Calculated properties

Task: estimate the HSE06 with spin–orbit coupling result for Cu3La3Sb4 (I-43d, no. 220).
Answer: S_undoped(300 K) with DOS scattering -642 uV/K, S_undoped(600 K) with DOS scattering -348 uV/K and S_undoped(900 K) with DOS scattering -241 uV/K

Q: What does r²SCAN with spin–orbit coupling give for spinel N4Zr3 (remark: The undoped crystal's own electrons and holes change the coefficient by 10 μV/K or more up to 10¹⁸ per cm³ at 900 K, and the second set's often at heavier doping and lower temperature too. Those values hang on the gap, and on giving electrons and holes the same relaxation time. r2SCAN usually makes a gap too narrow. HSE06 gives these bands a gap of 1.59 eV)?
A: The S_undoped(600 K) with DOS scattering is -783 uV/K and the S_undoped(900 K) with DOS scattering is -540 uV/K.

Task: estimate the r²SCAN with spin–orbit coupling result for AgBr5Pb2 (C2/c, no. 15).
Answer: S_undoped(900 K) with DOS scattering 808 uV/K

Task: estimate the HSE06 with spin–orbit coupling result for Cu2HgSe2SiTe2 (C2, no. 5).
Answer: S_undoped(600 K) with DOS scattering -604 uV/K and S_undoped(900 K) with DOS scattering -408 uV/K

Q: What does r²SCAN with spin–orbit coupling give for As2SSe2 (R3m, no. 160) (remark: The undoped crystal's own electrons and holes change the coefficient by 10 μV/K or more up to 10¹⁸ per cm³ at 600 K and up to 10¹⁹ at 900 K, and the second set's often at heavier doping and lower temperature too. Those values hang on the gap, and on giving electrons and holes the same relaxation time. r2SCAN usually makes a gap too narrow. HSE06 gives these bands a gap of 0.97 eV)?
A: The S_undoped(600 K) with DOS scattering is -512 uV/K and the S_undoped(900 K) with DOS scattering is -331 uV/K.

Task: estimate the r²SCAN with spin–orbit coupling result for Mg2Rh5BeB2 (P4/mbm) (remark: The undoped crystal's own electrons and holes change the coefficient by 10 μV/K or more up to 10²¹ per cm³ at 300 K, up to 10²¹ at 600 K and up to 10²¹ at 900 K, and the second set's often at heavier doping and lower temperature too. Those values hang on the overlap, and on giving electrons and holes the same relaxation time. r2SCAN can close a real gap).
Answer: S_undoped(300 K) with DOS scattering 0 uV/K, S_undoped(600 K) with DOS scattering 0 uV/K and S_undoped(900 K) with DOS scattering -1 uV/K

Q: What does r²SCAN with spin–orbit coupling give for AgAuGa2Te4 (I-4, no. 82) (remark: The undoped crystal's own electrons and holes change the coefficient by 10 μV/K or more up to 10¹⁸ per cm³ at 300 K, up to 10¹⁹ at 600 K and up to 10¹⁹ at 900 K, and the second set's often at heavier doping and lower temperature too. Those values, of which some even have their sign reversed, hang on the gap, and on giving electrons and holes the same relaxation time. r2SCAN usually makes a gap too narrow. HSE06 gives these bands a gap of 0.58 eV)?
A: The S_undoped(300 K) with DOS scattering is -245 uV/K, the S_undoped(600 K) with DOS scattering is -123 uV/K and the S_undoped(900 K) with DOS scattering is -86 uV/K.

Q: What does HSE06 with spin–orbit coupling give for Ba2GeP2 (P21/c, no. 14)?
A: The S_undoped(600 K) with DOS scattering is -521 uV/K and the S_undoped(900 K) with DOS scattering is -407 uV/K.